Relaxed structures from a DFT study of the aqueous cleavage of the In-N bond of InCl2(H2O)-NHIn(OH)2(H2O) (a cluster model of InN) by acid hydrolysis with H3O⁺; 3 further explicit waters, hydrolysis

They can include metastable forms and fragments. Learned potentials proposed many of the starting structures.

The reactants' complex (2 Cl, 16 H, 2 In, 1 N and 8 O atoms, charge +1, singlet), relaxed in B3LYP-D4 in a continuum of water:
29
pbc="F F F"
O -2.183 -2.281 0.094
In -0.616 -1.004 -0.243
O 0.567 -1.908 1.478
O -1.649 0.13 -1.9
N 1.207 -0.971 -1.398
In 1.906 0.99 -1.976
O -0.847 0.729 1.044
Cl 3.428 1.068 -3.83
Cl 2.976 2.01 -0.054
O -0.944 3.026 -0.214
O 1.447 0.508 2.464
O -1.485 -3.357 2.452
O 0.125 1.974 -2.414
H -2.389 -2.807 -0.694
H 0.968 -1.191 2.021
H -2.507 0.503 -1.641
H -1.07 0.904 -2.196
H 1.935 -1.459 -0.867
H -0.894 1.624 0.574
H -0.084 0.782 1.675
H -0.504 2.767 -1.07
H -0.069 -2.413 2.051
H -0.352 3.675 0.197
H 1.656 0.845 3.35
H 2.08 0.935 1.856
H -1.89 -3.051 1.595
H 1.068 -1.518 -2.255
H 0.159 2.468 -3.248
H -2.04 -2.978 3.15

The products' complex (2 Cl, 16 H, 2 In, 1 N and 8 O atoms, charge +1, singlet), relaxed in B3LYP-D4 in a continuum of water:
29
pbc="F F F"
O 3.826 -0.006 0.399
In 1.791 -0.02 0.233
O 0.512 0.046 1.879
O 1.413 2.219 -0.008
N 0.814 -0.205 -1.732
In -2.422 1.064 -0.08
O -1.37 1.863 1.825
Cl -4.445 2.146 0.682
Cl -3.331 -0.283 -1.942
O -0.917 2.066 -1.116
O 1.748 -2.314 0.233
O -1.74 -0.784 0.896
O -0.826 -2.984 -0.428
H -1.552 -1.559 0.309
H 0.9 -0.352 2.673
H 0.507 2.313 -0.457
H 2.054 2.653 -0.594
H 0.354 -1.107 -1.876
H -0.54 1.318 1.967
H -1.08 2.781 1.708
H 1.48 -0.071 -2.498
H 0.099 0.541 -1.791
H -1.255 2.604 -1.847
H 2.005 -2.71 1.082
H 0.835 -2.65 0.036
H 4.137 0.904 0.526
H -0.866 -0.605 1.373
H -0.953 -3.055 -1.388
H -1.18 -3.812 -0.064

The products' complex (2 Cl, 16 H, 2 In, 1 N and 8 O atoms, charge +1, singlet), relaxed in B3LYP-D4 in a continuum of water:
29
pbc="F F F"
O 1.599 -0.724 -1.015
In 0.897 1.246 -0.114
O -0.053 0.153 1.434
O -2.351 -0.927 1.136
N 2.792 1.492 1.104
In -1.823 -2.621 -0.203
O -0.099 3.116 0.841
Cl -4.09 -2.456 -1.152
Cl -1.727 -5.011 0.161
O -0.711 -1.708 -1.72
O 1.671 2.434 -1.63
O -0.006 -2.428 1.163
O -1.013 0.886 -1.349
H 0.798 -2.79 0.756
H 0.151 0.504 2.314
H -3.043 -0.353 0.769
H -1.518 -0.35 1.293
H 3.557 1.88 0.545
H -0.252 3.841 0.211
H -0.963 2.937 1.248
H 3.117 0.599 1.484
H 2.652 2.123 1.899
H -0.893 -2.073 -2.599
H 1.02 2.518 -2.342
H -1.818 1.042 -0.829
H 2.179 -0.582 -1.78
H 0.163 -1.442 1.314
H 0.788 -1.215 -1.361
H -1.026 -0.093 -1.58

The reactants' complex (2 Cl, 16 H, 2 In, 1 N and 8 O atoms, charge +1, singlet), relaxed in B3LYP-D4 in a continuum of water:
29
pbc="F F F"
O -3.072 -1.282 1.399
In -0.991 -0.586 0.691
O 3.214 0.194 -2.048
O -1.807 -0.304 -1.243
N 1.121 -0.282 0.216
In 1.661 1.539 -0.878
O -1.346 1.33 1.512
Cl 2.231 3.267 -2.561
Cl 3.318 2.262 0.857
O -0.521 -1.323 2.839
O -0.739 -2.876 0.34
O 0.158 0.806 -2.432
O -0.007 2.802 -0.045
H -3.632 -1.625 0.682
H 3.768 -0.364 -1.477
H -2.036 -1.152 -1.652
H 0.301 3.597 0.419
H 1.672 -0.301 1.079
H -0.593 2.265 0.627
H -2.291 1.542 1.514
H -0.192 -0.608 3.41
H 3.837 0.711 -2.586
H 0.158 -2.017 2.874
H -1.581 -3.332 0.173
H -0.178 -3.08 -0.428
H -0.68 0.362 -2.02
H 1.445 -1.086 -0.331
H -3.061 -1.977 2.079
H -0.157 1.517 -3.011

The reactants' complex (2 Cl, 16 H, 2 In, 1 N and 8 O atoms, charge +1, singlet), relaxed in B3LYP-D4 in a continuum of water:
29
pbc="F F F"
O 0.188 -3.303 -1.543
In 0.464 -1.186 -0.653
O -1.108 0.44 2.236
O -1.298 -0.619 -1.684
N 1.185 0.773 -0.012
In -0.273 2.105 0.954
O -0.417 -1.76 1.184
Cl 1.137 2.816 2.89
Cl 0.023 4.1 -0.507
O 2.398 -2.249 0.057
O 1.753 -1.039 -2.578
O -2.072 3.244 1.934
O -1.988 1.44 -0.36
H 0.513 -4.017 -0.969
H -0.743 0.467 3.135
H -1.105 -0.409 -2.61
H -1.744 0.63 -0.959
H 1.969 0.646 0.635
H -2.284 2.146 -0.955
H -1.16 -2.365 1.045
H 2.514 -2.189 1.02
H -0.862 -0.495 1.85
H 3.21 -1.876 -0.326
H 1.458 -1.633 -3.289
H 1.76 -0.149 -2.97
H -2.533 2.684 2.582
H 1.578 1.267 -0.819
H -0.747 -3.509 -1.713
H -1.815 4.042 2.426
